{"formula": "Hf4ZnGe", "sg": "P4/mcc", "xc": "r²SCAN", "reflectance (450 nm) [%]": 46, "reflectance (550 nm) [%]": 46, "reflectance (633 nm) [%]": 49, "reflectance (650 nm) [%]": 50}
{"formula": "triclinic C8H8Cl2N4", "sg": "P-1", "xc": "r2SCAN+rVV10", "bulk over shear modulus": 2.04, "longitudinal sound speed [km/s]": 3.56, "transverse sound speed [km/s]": 1.94, "mean sound speed [km/s]": 2.16, "Debye temperature [K]": 296, "minimum lattice thermal conductivity [W/(m K)]": 0.87}
{"formula": "trigonal BaV2Cl6", "sg": "P-31m", "xc": "HSE", "calculated band gap [eV]": 4.14}
{"formula": "Ba2GaTiS5", "sg": "Cmc21", "xc": "r2SCAN+rVV10", "mean spins with what they induce (Ti) [μB]": 1}